Calculated properties

## TiNbO$_4$ (Cmmm)
r2SCAN+U results
volume-normalised absorption cross-section of a small spherical particle in water over 400–700 nm: 3.9 μm²/μm³
volume-normalised absorption cross-section of a small spherical particle in water over 700–1350 nm: 14 μm²/μm³

## FeNiAu (Imm2)
DFT-r2SCAN results
volume-normalised absorption cross-section of a small spherical particle in water over 400–700 nm: 16 μm²/μm³
volume-normalised absorption cross-section of a small spherical particle in water over 700–1350 nm: 4.8 μm²/μm³